## Al2Ga2Lu in I4/mmm, No. 139, +2% equibiaxial strain in (001), other strain components zero
HSE06 hybrid DFT results
DOS within ~0.2 eV of EF: 0.311 states/eV per atom

## Ag2Cl6Sn in R-3, No. 148, under biaxial strain of -2% in the (0001) plane
r2SCAN+D3(BJ) results
a-axis length: 6.511 Å
lattice constant c: 17.16 Å
crystal density: 4.326 g/cc
average nearest-neighbour interatomic distance: 2.482 Å
minimum first-shell coordination distance d_min of Cl: 2.449 Å
εzz (z normal to the (0001) plane): 1.264 %

## Te3Y8 in R-3m, No. 166, 8 GPa
AM05 results
DOS within ~0.4 eV of EF: 1.029 states/eV per atom

## CuTa2O6 in Cmmm
r2SCAN meta-GGA results
magnetic moment per atom: 0.11 μB per atom

## Mg2O5W in Cmcm, No. 63
WC results
remark: doubtful: it includes the strain energy of another functional's geometry
heat of formation: -2.49 eV per atom

## ILaO4Y2 in P4/mmm, No. 123
evGW@r2SCAN results
calculated VBM–CBM gap: 3.50 eV

## Al2CaS2Se2 in P-4, No. 81
HSE06 hybrid DFT results
crystal density: 2.963 g/cc
average nearest-neighbour interatomic distance: 2.382 Å
a-axis length: 6.380 Å
lattice constant c: 8.705 Å
average Ca-site bond length (4 nearest neighbors): 2.871 Å

## orpiment (As2S3), -2.4% [001] uniaxial strain
rev-vdW-DF2 results
electron band mass: 0.95 m_e

## AuCsHgSe2 in Cmme, No. 67
r2SCAN meta-GGA results
electron band mass: 0.31 m_e

## Al2Co3Ni in Cm, No. 8, +1.6% equibiaxial strain in (100), other strain components zero
HSEsol results
DOS within ~0.2 eV of EF: 0.255 states/eV per atom
electron spin polarization in an energy window around EF: -15.01 %
largest atomic spin magnetic moment: 1.813 Bohr magnetons

## Cu2MgS4Sn in I-42m, No. 121
DFT (PBEsol) results
volume: 20.2 Å3/atom

## AgAu2Cu2Ga2 in C2/m, No. 12
HSE06 hybrid DFT results
DOS within ~0.2 eV of EF: 0.227 states/eV per atom

## AuCu I, under biaxial strain of -1.5% in the (100) plane
EAM (force field) results
elastic strain energy: 5.582 meV per atom
mean biaxial stress (tension positive): -4.186 GPa

## P in I4/mmm, No. 139
LDA (VWN) results
calculated VBM–CBM gap: 0.00 eV
lab value: P (black phosphorus, Cmce): band gap 0.3 eV (direct)

## AuMoPt in Cmmm, No. 65
r2SCAN+SOC results
volume: 15.9 Å3/atom

## Sn2C in Fm-3m
r2SCAN meta-GGA results
DOS within ~0.2 eV of EF: 0.273 states/eV per atom
mean carrier speed at the Fermi energy: 7.891 10⁵ m/s